compound	system	theory	remark	result
CH3N(CH)CH2* + O* → CH3N(CH)CH* + OH* step on the (110) surface of Mo	-	RPBE//rev-vdW-DF2	not checked against measurements	reaction energy relative to isolated adsorbed species, without coadsorbate interactions 0.75 eV
amorphous HfO2 with 6.7 OH/nm²	reaction Hf(NMe2)4 → HfC8H24N4(H)* (in which the surface's O-H bond parts, with what it took from the surface in brackets; Hf(NMe2)4 = tetrakis(dimethylamido)hafnium) at a full inhibitor layer of (diethylamino)trimethylsilane (bound by SiMe3(NEt2) + H* → SiC3H9* + C4H11N; 2.5 per nm²), less one molecule per cell,, in-plane cell area 1.19 nm²	ωB97M-V//r2SCAN+rVV10	not checked against measurements; a product has no bond to the surface, and might desorb; one patch of a glass that a learned potential made	reaction energy from the separated reactants to the adsorbed products -0.94 eV
the reaction AlH(CH3)Cl* → AlH(CH3)* + Cl* on Al-terminated γ-TiAl(110)	-	optB88-vdW//rev-vdW-DF2	this method puts whole depositions too far uphill	reaction energy relative to isolated adsorbed species, without coadsorbate interactions 0.20 eV
formation of Al(CH3CH(CH2)CH3)* and F* from Al(CH3CH(CH2)CH3)F* on the Al-terminated (100) facet of RuAl	-	RPBE//rev-vdW-DF2	this method puts whole depositions too far uphill	reaction energy relative to isolated adsorbed species, without coadsorbate interactions 0.57 eV